{"formula": "Al2GeTe", "sg": "I-42d", "case": "(110) surface, 19.0 Å film", "xc": "PBEsol+D3", "ionisation energy [eV]": 4.8}
{"formula": "(100) AgNbRb₂Se₄ surface", "sg": "Fddd", "case": "6.0 Å thick", "xc": "SCAN+rVV10", "ionisation energy [eV]": 4.1}